Calculated properties

MnNi5Ge (manganese nickel germanide) (P4/mmm) was studied in r²SCAN, where its electrons per atom (filled shells, Mn 3d) equals 5.7, its band centre from the Fermi level (filled shells, Mn 3d) equals -2.62 eV, its electrons per atom (filled shells, Ni 3d) equals 8.9, its band centre from the Fermi level (filled shells, Ni 3d) equals -1.93 eV, its electrons per atom (filled shells, Ge 4s) equals 1.5 and its band centre from the Fermi level (filled shells, Ge 4s) equals -9.55 eV. La3Mo2O10 (P1) was studied in r2SCAN+U, where its electrons per atom (filled shells, La 5d) equals 1.1, its band centre from the valence band top (filled shells, La 5d) equals -4.48 eV, its electrons per atom (filled shells, La 4f) equals 0.2, its band centre from the valence band top (filled shells, La 4f) equals -3.30 eV, its electrons per atom (filled shells, Mo 4d) equals 3.4 and its band centre from the valence band top (filled shells, Mo 4d) equals -5.67 eV. Within r²SCAN, Mg4NiPtIn2 intermetallic (P-6m2) is found to have an electrons per atom (filled shells, Ni 3d) of 9.0, a band centre from the Fermi level (filled shells, Ni 3d) of -1.46 eV, an electrons per atom (filled shells, Pt 5d) of 9.2, a band centre from the Fermi level (filled shells, Pt 5d) of -3.55 eV, an electrons per atom (filled shells, In 5s) of 1.5 and a band centre from the Fermi level (filled shells, In 5s) of -5.85 eV. Within r²SCAN, La4Au5Zn3 (Pm) is found to have an electrons per atom (filled shells, La 5d) of 2.4, a band centre from the Fermi level (filled shells, La 5d) of -2.40 eV, an electrons per atom (filled shells, La 4f) of 0.2, a band centre from the Fermi level (filled shells, La 4f) of -1.89 eV, an electrons per atom (filled shells, Au 5d) of 9.6 and a band centre from the Fermi level (filled shells, Au 5d) of -4.86 eV. Sc2Ta3Ge4 (scandium tantalum germanide) (P21/c) was studied in r²SCAN, where its electrons per atom (filled shells, Sc 3d) equals 1.9, its band centre from the Fermi level (filled shells, Sc 3d) equals -1.96 eV, its electrons per atom (filled shells, Ta 5d) equals 4.2, its band centre from the Fermi level (filled shells, Ta 5d) equals -2.43 eV, its electrons per atom (filled shells, Ge 4s) equals 1.3 and its band centre from the Fermi level (filled shells, Ge 4s) equals -9.44 eV. Within r2SCAN+rVV10, C13H13NO3S (P21) is found to have an electrons per atom (filled shells, C 2p) of 2.9, a band centre from the valence band top (filled shells, C 2p) of -4.59 eV, an electrons per atom (filled shells, H 1s) of 0.7, a band centre from the valence band top (filled shells, H 1s) of -5.52 eV, an electrons per atom (filled shells, O 2p) of 4.6 and a band centre from the valence band top (filled shells, O 2p) of -3.82 eV. HfZrCO (R3m) was studied in r²SCAN, where its electrons per atom (filled shells, O 2p) equals 4.9 and its band centre from the Fermi level (filled shells, O 2p) equals -6.91 eV. Within r²SCAN, V7Ge (vanadium germanide) (I4/mmm) is found to have an electrons per atom (filled shells, V 3d) of 4.0, a band centre from the Fermi level (filled shells, V 3d) of -1.48 eV, an electrons per atom (filled shells, Ge 4s) of 1.4, a band centre from the Fermi level (filled shells, Ge 4s) of -9.58 eV, an electrons per atom (filled shells, Ge 4p) of 3.3 and a band centre from the Fermi level (filled shells, Ge 4p) of -3.66 eV. Zr2Pd2Ga3 intermetallic (C2/m) was studied in r²SCAN, where its electrons per atom (filled shells, Ga 4p) equals 2.4 and its band centre from the Fermi level (filled shells, Ga 4p) equals -3.35 eV. Cu3O4 (copper oxide) (P21/c) was studied in r²SCAN, where its electrons per atom (filled shells, Cu 3d) equals 9.1, its band centre from the Fermi level (filled shells, Cu 3d) equals -3.33 eV, its electrons per atom (filled shells, O 2p) equals 5.0 and its band centre from the Fermi level (filled shells, O 2p) equals -4.27 eV. Ba2VSe3F2 (Pnma) was studied in r²SCAN, where its electrons per atom (filled shells, F 2p) equals 5.7 and its band centre from the valence band top (filled shells, F 2p) equals -4.66 eV. Within r²SCAN, Na2LiP (sodium lithium phosphide) (P63/mmc) is found to have an electrons per atom (filled shells, P 3p) of 4.8 and a band centre from the valence band top (filled shells, P 3p) of -1.05 eV.